DFT results

Crystal, Space group, Functional, Remark, Result
orthorhombic Si2GeS6, #43, rSCAN, doubtful, hole mass (harmonic mean over directions) 1.866 m_e
trigonal MgLaZn2Ge2, #164, r2SCAN meta-GGA, -, resistivity from phonons at 300 K (in the basal plane) 19.95 μΩ cm; resistivity from phonons at 300 K (along c) 53.45 μΩ cm; electron-phonon coupling constant λ 0.559; electrons' mean free path at 300 K 6.807 nm
Zn2Si2P3Sb, C2, DFT (PBEsol), -, hole mass (harmonic mean over directions) 0.211 m_e; shear modulus (Hill average) 47.53 GPa; Young's modulus (Hill average) 119.2 GPa; Poisson's ratio (Hill average) 0.254; longitudinal speed of sound in a polycrystal 5.955 km/s
LaZnGe2Si, I4mm, MACE-MPA-0 (machine-learned potential), without LO-TO splitting, top optical phonon 304 cm-1
orthorhombic In3GaP3Sb, #25, HSE06 hybrid DFT, -, transverse speed of sound in a polycrystal 2.644 km/s; elastic Debye temperature 294.7 K
orthorhombic Zr2CuAl, #47, DFT-LDA, -, energy of formation -0.3 eV/atom
tetragonal Y2PdRh, #123, DFT-LDA, -, density of states within about 0.2 eV of the Fermi level 0.626 states/eV per atom; mean Fermi velocity 5.147 10⁵ m/s
Ta2Zr2VN5, P-6m2, HSE06 hybrid DFT, doubtful: it includes the strain energy of another functional's geometry, energy of formation -1.2 eV/atom